GeSi11C2 (space group Cm), neutral Si vacancy (site 11 of 11), 28-atom cell, from the pure elements; HSE (remark: doubtful: it includes the strain energy of another functional's geometry); formation energy E_f: 2.83 eV
intermetallic Fe₂CoPt₃Ni₂ (space group Pmmm), neutral V_Pt (next to 4 Fe, 4 Ni and 4 Pt), 32-atom cell, from the pure elements; r²SCAN; formation energy E_f: 2.16 eV